Simulation summary

rutile GeO2 (P42/mnm), -3% biaxial strain in the (001) plane by LAK => CBM effective mass 0.26 mₑ
tetragonal Ti3Si5C8 (P-4) by LDA => CBM effective mass 0.66 mₑ
BePb4SSe4 (I4mm) by rev-vdW-DF2 => CBM effective mass 0.35 mₑ
Ta2O5 (Cmmm), -1.5% uniaxial strain along [100] by PBE (remark: doubtful) => CBM effective mass 0.42 mₑ
trigonal HgGe2Br6 (P-3m1) by rVV10 => CBM effective mass 0.50 mₑ
monoclinic Mo4Se5S3 (Cm), under uniaxial strain of -0.5% in the [010] direction by GFN1-xTB (tight binding) => CBM effective mass 0.94 mₑ
orthorhombic AlB3N4 (Pmm2), at 1.5 GPa by vdW-DF-C09 => CBM effective mass 0.72 mₑ
orthorhombic Sr2HfTiO6 (Pmm2), (010) in-plane biaxial strain of -1.5% by PBE (remark: doubtful) => CBM effective mass 0.90 mₑ
trigonal WMoS2Se2 (P-3m1), under uniaxial strain of +0.5% in the [1-100] direction by PBE+D3(BJ) (remark: doubtful: the gap is so narrow that the bands may be inverted) => CBM effective mass 0.65 mₑ
beta-gallium mononitride, (110) in-plane biaxial strain of +1% by rev-vdW-DF2 => CBM effective mass 0.12 mₑ [experiment: unstrained GaN (zincblende, F-43m): electron mass = 0.15 m_e]
Al2Ga2P3As (Pm), at 1 GPa by GLLB-SC => CBM effective mass 0.31 mₑ
tetragonal LaBiAl2O6 (I-42m) by r2SCAN => CBM effective mass 0.31 mₑ